formula & space group & case & theory & electron affinity [eV] \\
\hline
(110)-oriented Ga1 Mo1 O4 surface & No. 109 & terminated by a half layer of O over a half layer of O, GaMo, 2 O, 2 O and GaMo, from the bulk band edges & r2SCAN+U & 5.4 \\
CuHg2BS4 & I-4 & (100) surface, ending in S over S, from the bulk band edges & HSE06 & 4.2 \\